Simulation summary

Cu3Au3Ag2In6Sn2 (space group Fmm2); SG4 (remark: doubtful: it includes the strain energy of another functional's geometry); mixing energy relative to Au$_{3}$AgIn$_{3}$Sn and Cu$_{3}$AgIn$_{3}$Sn in the Pmm2 structure: 11.59 meV/atom